compound  case  method  remark  result
SiOCH model surface of methylated a-SiO$_2$ (2.8 Si-CH$_3$/nm², 1.4 OH/nm²)  reaction Ru(tmm)(CO)3 → Ru(tmm)(CO)2* + CO (Ru(tmm)(CO)3 = tricarbonyl(trimethylenemethane)ruthenium) at a full inhibitor layer of (dimethylamino)dimethyl(octyl)silane (bound by SiMe2(nOct)(NMe2) + H* → SiC10H23* + C2H7N; 0.7 per nm²), lateral cell area: 1.45 nm²  optB88-vdW//r2SCAN+rVV10  not checked against measurements; one patch of a glass that a learned potential made; the slab may have a lower form  transition-state energy relative to the separated reactants 1.23 eV; transition-state energy relative to the adsorbed state 1.95 eV; E$_{TS}$(inhibited) − E$_{TS}$(uninhibited), each at its best site 0.28 eV; reaction energy with the products still adsorbed, referenced to the separated reactants 0.91 eV; overall reaction energy, separated reactants to separated products 1.22 eV
Ru(0001) (clean surface)  reaction Ru(EtCp)2 → C14H17Ru* + H* (by C-H scission; Ru(EtCp)2 = bis(ethylcyclopentadienyl)ruthenium) at a full inhibitor layer of methanethiol (bound by MeSH → CH3S* + ½ H2; 6.3 per nm²), lateral cell area: 1.57 nm²  optB88-vdW//r2SCAN+rVV10  not checked against measurements; a spectator ligand has slipped on or left its metal; the inhibitors move aside, over an unknown barrier  transition-state energy relative to the separated reactants 2.97 eV; transition-state energy relative to the adsorbed state 3.65 eV; E$_{TS}$(inhibited) − E$_{TS}$(uninhibited), each at its best site 4.64 eV; reaction energy with the products still adsorbed, referenced to the separated reactants 2.71 eV
amorphous HfO2 with 6.7 OH per nm²  reaction HfCl4 → HfCl3* + Cl* at a full inhibitor layer of hexanethiol (bound by HexSH + OH* → C6H13S* + H2O; 4.2 per nm²), less one molecule per cell,, 1.19 nm² cell  ωB97M-V//r2SCAN+rVV10  not checked against measurements; an unconfirmed saddle; one patch of a glass that a learned potential made  transition-state energy relative to the separated reactants -1.22 eV; transition-state energy relative to the adsorbed state 1.06 eV; E$_{TS}$(inhibited) − E$_{TS}$(uninhibited), each at its best site 1.32 eV
a-Si$_3$N$_4$ with 4.3 NH$_2$/nm² and 4.3 NH/nm²  reaction N-H* + Mo(PhEt)2 → N-Mo(PhEt)(PhEt·H)* (Mo(PhEt)2 = bis(ethylbenzene)molybdenum), lateral cell area: 1.16 nm²  optB88-vdW//r2SCAN+rVV10  r2SCAN+rVV10 missed its lab check on barriers; a lower path may exist; a structure isn't fully relaxed; its edge-sharing tetrahedra may be unusually reactive; one patch of a glass that a learned potential made; the slab has a lower form  transition-state energy relative to the separated reactants 0.61 eV
W(110) (clean surface)  reaction HfCp(NMe2)3 → Hf(C5H5)(NMe2)2* + NMe2* (HfCp(NMe2)3 = (cyclopentadienyl)tris(dimethylamido)hafnium) at a full inhibitor layer of benzotriazole (bound by benzotriazole → C6H5N3*; 2.0 per nm²), lateral cell area: 1.48 nm²  optB88-vdW//r2SCAN+rVV10  not checked against measurements; an unconfirmed saddle  transition-state energy relative to the separated reactants 1.44 eV; transition-state energy relative to the adsorbed state 2.78 eV; E$_{TS}$(inhibited) − E$_{TS}$(uninhibited), each at its best site 3.67 eV
amorphous Al$_2$O$_3$ with 7.2 OH/nm²  reaction OH* + triazole → C2H2N3* + H2O (triazole = 1,2,4-triazole), lateral cell area: 1.11 nm²  rev-vdW-DF2//r2SCAN+rVV10  r2SCAN+rVV10 missed its lab check on barriers; a lower path may exist; one patch of a glass that a learned potential made; other bonds change too; the slab has a lower form  transition-state energy relative to the separated reactants -0.25 eV